Calculated properties

r2SCAN+SOC predicts that the Fe-Ir compound Fe5Ir4 in No. 139 has an anisotropy constant K of 15.1 MJ/m³ and a magnetic anisotropy ΔE of 2.2 meV per magnetic atom.